Simulation summary

LuAP (space group Imma, #74), (130)-oriented surface, a half layer of LuO termination above O, from the bulk band edges
functional: HSE06
CBM depth below vacuum: 0.55 eV

cubic Y2O3 (space group Ia-3), K on Y's site, site 8a at 0 0 0
functional: DD-RSH-CAM
remark: further charges may be stable
zero-phonon energy for electron capture at a centre of charge -1: 4.58 eV
relaxation energy E_rel (electron capture, initial charge -1): 1.35 eV
avg. phonon energy (e⁻ capture at q = -1): 48 meV
lower limit on the Huang–Rhys factor for electron capture by a center of charge -1: 27.9
classical barrier for electron capture by multiphonon emission at a center of charge -1: 1.94 eV
luminescence peak if a centre of charge -1 captures an electron radiatively: 3.23 eV

Ba3Mn1.5V0.5O8 (space group R-3m, #166), randomly mixed alloy
functional: r2SCAN+U
volume per atom: 15.7 Å3/atom

lithium hexathiohypodiphosphate (space group P-3m1, #164), self-trapped hole (STH)
functional: r2SCAN
energy gain upon self-trapping: 0.03 eV
trap level above the valence band edge: 0.57 eV
lattice distortion energy: 0.54 eV